DFT results

At the r2SCAN+U level, Sr16Ti8O31 (P-1) shows a density of states at the Fermi level of 0.016 per eV per atom.